Simulation summary

r2SCAN + transition-state theory predicts that O vacancy in amorphous In–Ga–Zn–O with a cation ratio In:Ga:Zn of 4:2:3 (number of atoms: 168, sample index: 6) (remark: a learned potential made the glass; not checked against measurements; corrected for the glass's own relaxation) has a log10 D0 (cm²/s), q = +2, 100–400 °C of -1.6.